Within LDA, W2Mo2SSe7 (space group P3m1) is found to have a hole mass (harmonic mean over directions) of 1.211 m_e. Mg2Cd2S3Se (space group R3m) was studied in PET-OMAD-S (machine-learned potential), where its elastic constant C44 equals 13.54 GPa, its Poisson's ratio (Hill average) equals 0.372, its longitudinal speed of sound in a polycrystal equals 4.456 km/s, its transverse speed of sound in a polycrystal equals 2.013 km/s and its elastic Debye temperature equals 232.7 K. ordered AlP0.2Sb0.8 (space group No. 160) (biaxially strained by +1% in the (0001) plane) was studied in GGA-PBEsol (remark: doubtful: the gap is so narrow that the bands may be inverted), where its mean electron effective mass equals 0.12 m_e. IrSn2 (space group Fm-3m) (+1.6% biaxial strain in the (001) plane) was studied in r²SCAN, where its density equals 10.87 g/cm³, its mean distance to the nearest neighbour equals 2.774 Å, its shortest distance from Ir to its first shell of neighbours equals 2.774 Å, its longest distance from Ir to its first shell of neighbours equals 2.774 Å and its strain normal to the (001) plane equals -1.750 %. Within PBEsol+DMFT, TaTiNb4Ge4 (space group No. 83) (biaxially strained by +2.25% in the (110) plane) is found to have a largest lasting moment of a d shell in the paramagnet of 0.150 μB, a largest instantaneous moment of a d shell of 1.726 μB and a mass enhancement of the quasiparticles of 1.108. Within LDA, Hf3Zr2TaN6 (space group No. 156) (remark: doubtful: it includes the strain energy of another functional's geometry) is found to have a formation energy of -2.02 eV/atom. Within LDA, BaSnCuSe3 (space group P21/m) (remark: doubtful: the average over energy may be far from the value at the Fermi level itself, and can even change the other way) is found to have a density of states within about 0.4 eV of the Fermi level of 0.457 states/eV per atom. TiSiC2 (space group No. 186) was studied in LDA, where its mean electron effective mass equals 0.64 m_e. Sr2AsI (space group No. 166) was studied in GGA-PBEsol, where its volume equals 34.6 Å³/atom. Within GGA-PBEsol, PbMg2Se2Te (space group Immm) is found to have a formation energy of -0.83 eV/atom. Within GGA-PBEsol, Cu2Si3 (space group P-3m1) is found to have a formation energy of 0.19 eV/atom. C10H7F2NO3S (space group No. 2) was studied in r2SCAN+D3(BJ), where its mean electron effective mass equals 3.19 m_e. Within r²SCAN, W6Os7 (space group No. 166) is found to have a volume of 15.3 Å³/atom. Within HSE06+D3, C2H6Hg (space group No. 14) (pressurized to 0.5 GPa) is found to have a calculated band gap of 5.33 eV. Within r²SCAN, spinel ZnTi2O4 (biaxially strained by -2% in the (111) plane) is found to have a density of states within about 0.4 eV of the Fermi level of 0.560 states/eV per atom, an energy relative to the unstrained cell of 6.558 meV/atom and a mean in-plane stress, positive in tension of -4.849 GPa. Within r²SCAN, Pd4MnNi4 (space group No. 139) is found to have a net magnetic moment of 0.92 μB/atom.